Simulation summary

formula	space group	functional	result
monoclinic Ca2CeVO6	P21/c, #14	r2SCAN+U	magnitude of CQ(V) 6.36 MHz; highest ν_NQR(V) 1.34 MHz
Li2BeGeSe4	I-4	DFT (r2SCAN)	average QTAIM charge of Li 0.88 e; average QTAIM charge of Be 1.64 e; average QTAIM charge of Ge 1.06 e; average QTAIM charge of Se -1.12 e
monoclinic MgZnV2O6	Cm, #8	r2SCAN+U	300 K effective density of valence-band states NV 3.4e+20 cm⁻³; ΔE to next VB (same spin) 0.08 eV; energy offset to the valence-band maximum of the other spin channel 1.56 eV
tetragonal Hf2WRu5B2	P4/mbm, #127	DFT (r2SCAN)	bare intraband plasma frequency ħω_p 2.10 eV; lowest unscreened intraband plasma energy over electric-field directions 2.00 eV; lowest volume plasmon energy Ep 22.68 eV; interband transition threshold 0.50 eV; absorptance averaged over the solar spectrum in the opaque limit 45 %; light transmittance τv of a 10 nm layer 13 %